DFT results

aqueous ligand substitution [Sn(OH)4(H2O)2] + H⁺ + Cl⁻ → [SnCl(OH)3(H2O)2] + H2O | ωB97M-V/SMD//B3LYP-D4 with 12 explicit outer waters plus a DLPNO-CCSD(T) correction found without them (remark: not checked against measurements, and ωB97M-V/SMD's mean absolute error on binding constants is 1.8 log units) | log10 equilibrium constant (25 °C): 5.0
the aqueous equilibrium [TaO(OH)3(H2O)2] + C2H6O2 ⇌ [Ta(C2H4O2)(OH)3(H2O)] + 2 H2O, ligand, in any protonation state: ethylene glycol | ωB97M-V/C-PCM//B3LYP-D4 with no outer waters (remark: not checked against measurements, and ωB97M-V/SMD's mean absolute error on binding constants is 8.1 log units) | log10 equilibrium constant (25 °C): 7.4
aqueous equilibrium [GeCl(OH)3] + Cl⁻ + H⁺ ⇌ [GeCl2(OH)2(H2O)] | r2SCAN-D4/SMD//B3LYP-D4 with 12 explicit outer waters (remark: not checked against measurements, and ωB97M-V/SMD's mean absolute error on binding constants is 1.8 log units) | log10 equilibrium constant (25 °C): -4.5
the aqueous equilibrium [Zr(OH)4(H2O)2] + CH2O2 ⇌ [Zr(CHO2)(OH)3(H2O)2] + H2O, ligand, in any protonation state: formate | DLPNO-CCSD(T)/CBS//B3LYP-D4 plus ωB97M-V/SMD solvation with no outer waters (remark: not checked against measurements, and ωB97M-V/SMD's mean absolute error on binding constants is 8.1 log units) | log10 equilibrium constant (25 °C): 5.7
aqueous-phase conversion of [NbOF2(OH)2(H2O)]⁻ to [NbOF3(OH)(H2O)]⁻ by HF with release of H2O | ωB97M-V/SMD//B3LYP-D4 with no outer waters (remark: not checked against measurements, and ωB97M-V/SMD's mean absolute error on binding constants is 8.1 log units) | log10 equilibrium constant (25 °C): 10.5 | standard reaction Gibbs energy at 25 °C: -59.8 kJ mol⁻¹
uptake of one C5H9NO2 molecule by [Ti(OH)4(H2O)2](aq) to produce [Ti(C5H8NO2)(OH)3(H2O)](aq) with loss of 2 H2O, ligand, in any protonation state: L-prolinate | ωB97M-V/SMD//B3LYP-D4 with 12 explicit outer waters (remark: not checked against measurements, and ωB97M-V/SMD's mean absolute error on binding constants is 1.8 log units) | log10 equilibrium constant (25 °C): 7.0 | standard reaction Gibbs energy at 25 °C: -40.2 kJ mol⁻¹
reaction [Zr(H3SiO4)(OH)3(H2O)2] + H4SiO4 ⇌ [Zr(H3SiO4)2(OH)2(H2O)3] in aqueous solution, ligand, in any protonation state: silicate | r2SCAN-D4/SMD//B3LYP-D4 with no outer waters (remark: not checked against measurements, and ωB97M-V/SMD's mean absolute error on binding constants is 8.1 log units) | log10 equilibrium constant (25 °C): 0.1
the aqueous equilibrium [MoO3(OH)]⁻ + C4H6O6 ⇌ [MoO2(C4H4O6)(OH)(H2O)]⁻, ligand, in any protonation state: L-tartrate | ωB97M-V/SMD//B3LYP-D4 with no outer waters (remark: not checked against measurements, and ωB97M-V/SMD's mean absolute error on binding constants is 8.1 log units) | log10 equilibrium constant (25 °C): 2.8 | standard reaction Gibbs energy at 25 °C: -16.2 kJ mol⁻¹
the aqueous equilibrium [TiO(H2O)5]²⁺ + C2H5NO2 ⇌ [TiO(C2H5NO2)(H2O)4]²⁺ + H2O, ligand, in any protonation state: glycinate | PBE0-D3(BJ)/SMD//B3LYP-D4 with 12 explicit outer waters (remark: not checked against measurements, and ωB97M-V/SMD's mean absolute error on binding constants is 1.8 log units) | log10 equilibrium constant (25 °C): 2.1
[Hf(OH)2(H2O)6]²⁺ + C2H4O2 = [Hf(C2H3O2)(OH)(H2O)4]²⁺ + 3 H2O (aqueous), ligand, in any protonation state: acetate | r2SCAN-D4/SMD//B3LYP-D4 with no outer waters (remark: not checked against measurements, and ωB97M-V/SMD's mean absolute error on binding constants is 8.1 log units) | log10 equilibrium constant (25 °C): 5.6
aqueous equilibrium [MoO(O2)2(OH)]⁻ + H2O2 ⇌ [MoO(HO2)(O2)2(H2O)]⁻, ligand, in any protonation state: peroxide | r2SCAN-D4/SMD//B3LYP-D4 with no outer waters (remark: not checked against measurements, and ωB97M-V/SMD's mean absolute error on binding constants is 8.1 log units) | log10 equilibrium constant (25 °C): 0.3
the aqueous equilibrium [TaOF3(OH)(H2O)]⁻ + HF ⇌ [TaF4(OH)2]⁻ + H2O | r2SCAN-D4/SMD//B3LYP-D4 with no outer waters (remark: not checked against measurements, and ωB97M-V/SMD's mean absolute error on binding constants is 8.1 log units) | log10 equilibrium constant (25 °C): 10.9